DFT results

CoCuO4 (I41md), on the lattice of IrCuO4 by HSE06 => net spin moment 0.67 μB per atom